DFT results

compound	symmetry	functional	B0 [GPa]
RbLa2O2	No. 139	r2SCAN+rVV10	19
Zr3Mo4Ge2Si2	No. 71	r2SCAN meta-GGA	179
AgAuAl2O4	No. 166	r2SCAN meta-GGA	184
Y3AsSe3	No. 221	r2SCAN meta-GGA	72